Simulation summary

| Crystal | Case | Functional | Remark | Result |
|---|---|---|---|---|
| substitutional Rh on one Si site 4.1 Å below the Si-terminated NbSi2(10-12) surface | - | rev-vdW-DF2 | this method missed its lab check on pure metals | substitutional energy of Rh at the Si site (μ_Rh and μ_Si from the pure solids) 1.37 eV |
| As substituting for one Ti atom at a depth of 1.1 Å in Si/Ti-terminated Ti5Si3(0001) | As moves off-site on relaxation | RPBE on rescaled rev-vdW-DF2 geometries | the same calculation in rev-vdW-DF2 missed its lab check on pure metals | ΔE for host + AsH3(g) → host with As in place of one Ti + 3/2 H2(g) + Ti(s) 1.18 eV; segregation energy E_seg with respect to the same type of site at a depth of 3.8 Å (negative if this site is favoured) -0.80 eV |
| Li on Nb's site in amorphous NbN | mean over sites | PBEsol on r2SCAN geometries | not checked against measurements; a learned potential made the glass | substitutional formation energy referenced to bulk Li and bulk Nb 0.56 eV |
| Nb-substituted tetragonal MoSi2(110) (one Mo site, 0.1 Å below the Mo/Si-terminated surface) | - | RPBE on rescaled rev-vdW-DF2 geometries | the same calculation in rev-vdW-DF2 missed its lab check on pure metals | substitutional energy of Nb at the Mo site (μ_Nb and μ_Mo from the pure solids) -0.11 eV; segregation energy E_seg with respect to the same type of site at a depth of 4.6 Å (negative if this site is favoured) -0.31 eV |